Simulation summary

A C atom (in C4H13N2Si; bonded to 3 H and N; one of 4 alike) of the adsorbed product of the step N-H* + SiH(NMe2)3 → N-SiH(NMe2)2* + HNMe2 on NH-terminated TiN(111) (1 ML of NH on the sites of the next N layer) (adsorbed at an areal density of 1.08/nm²) was studied in r²SCAN ΔSCF on r²SCAN+rVV10 geometries (remark: not checked against measurements; an idealized termination; the product may have lower forms; the hole is probably overscreened in this small cell), where its ΔBE(C 1s) vs. C bonded to 3 H and N in SiH(NMe2)3(g) (adsorbate-free surface work function added) equals -1.69 eV and its final-state (screening) part of the C 1s shift (relative to C bonded to 3 H and N in gaseous SiH(NMe2)3, after adding the adsorbate-free surface's work function) equals -1.46 eV.
Al(C2H5)2F* → Al(C2H5)2* + F* over the clean Al-terminated D023-ZrAl3(110) surface was studied in harmonic transition-state theory on rev-vdW-DF2 (remark: this method missed its lab check on barriers; a reactant or product has no intact minimum), where its log10 k_fwd (s⁻¹) at 200 °C equals 8.5, its log10 k_fwd (s⁻¹) at 300 °C equals 9.3, its log10 k_fwd (s⁻¹) at 400 °C equals 9.8 and its log10 γ at 300 °C, γ = reaction probability per gas-surface collision equals 0.0.
N at the Σ13 (510)[001] symmetric tilt grain boundary in bcc W (lowest-energy site, one solute atom per 0.77 nm²) was studied in r2SCAN meta-GGA, where its shortest N-W distance from the solute equals 1.92 Å, its Bader charge on the N solute atom equals -1.53 e and its site volume of the N solute from Voronoi tessellation equals 12.3 Å3.
a dangling bond of Ge3≡Ge• type near the Ge(001)/SiO2 interface (0.7 Å into the Ge from interface 1, total charge 0, reaction: Ge• + HCl → Ge-Cl + H) was studied in r2SCAN meta-GGA (remark: one path at one site in one model; an end point may not be fully relaxed; not checked against measurements), where its energy of the separated products relative to the separated reactants equals 1.51 eV.
antipolar o-Hf0.5Zr0.5O2 (Pbca) with 6.25% of cation sites occupied by Ga and 6.25% by P (0 GPa, Hf14Zr14Ga2P2O64 quasirandom supercell, single configuration) was studied in HSE06 on r²SCAN+rVV10 geometries (remark: not checked against measurements), where its computed band gap (counting any defect levels) equals 5.06 eV.
The point defect W_i in cubic MgZn3Se4 (P-43m) (ordered phase of the alloy) was studied in r²SCAN with HSE06 band edges (remark: a lower state may be missing; such peaks were too low in GaN), where its luminescence band maximum for radiative capture of a hole by the defect with charge +1 equals 1.26 eV.
Within r²SCAN on r²SCAN+rVV10 geometries, a slab model of the tetragonal ZrO2 (101) surface (P42/nmc, free-standing, 6 cation layers) (3.6 × 3.6 × 5.2 Å cell setting, bare surfaces, 1 Zr replaced by Mg in the 2nd cation layer and 1 O removed from the slab per 45 Å² cell) (remark: the same calculation in r2SCAN+rVV10 missed its lab check; the doped film is only metastable with the dopants in the middle; includes a rearrangement of a face with the dopants in the middle) is found to have a dopant segregation energy referenced to the mid-film site, negative when segregation is favored of -1.013 eV per Mg.
Within ωB97M-V/SMD//B3LYP-D4, the aqueous cleavage of the Si-N bond of Si(CH3)(NH2)2-NHSiH3 (a cluster model of SiCN) by HO2⁻ (keeping its O-O bond) (3 further explicit waters, etchant at 1 mol/L, associative path) (remark: this method missed its lab check) is found to have an electronic energy change on forming the reactant complex from the isolated reactants of -45.0 kJ/mol, a ΔE‡_el (separated reactants → TS1, Si-O bond formation) of -25.7 kJ/mol, a ΔE_elec of the first intermediate (adduct) vs. separated reactants of -30.0 kJ/mol, an electronic energy of the second transition state (hydrogen transfer) with respect to the isolated reactants of 3.0 kJ/mol, an electronic energy of the second reaction intermediate (adduct) measured from the reactants at infinite separation of -8.6 kJ/mol and an electronic energy of the silicon–nitrogen bond cleavage transition state (TS3) referenced to the infinitely separated reactants of -2.3 kJ/mol.